| compound | theory | result |
|---|---|---|
| Ag2BaGeS4(100)/Si(111) | r2SCAN+rVV10 | d_min (film–substrate) 2.21 Å |
| P4/mbm V3B2(110) on Pnma NdRhO3(001) | r2SCAN+rVV10 | d_min (film–substrate) 1.83 Å; dipole-induced potential shift at the interface 0.670 eV |